Computed values

fcc-Ir bicrystal with interstitial C at the asymmetric Σ27 (1 -4 1)/(-11 -4 5) interface, 35.4° misorientation, MLFF-screened site, rank 134 out of 148 counting from the most stable, areal solute concentration 1.06 atoms/nm²
functional: RPBE
remark: not checked against measurements
segregation energy, E_seg = E(segregated) − E(most stable site in bulk Ir): 0.23 eV